First-principles data

Formula  Space group  Theory  Remark  Formation energy referenced to the P312 phases of RbCdInBr6 and RbCdInI6 [meV/atom]
triclinic RbCdInIBr5  P1  MACE-MPA-0+D3(BJ) (machine-learned potential)  doubtful: the cell and its end members may not have kept one structure  -3.032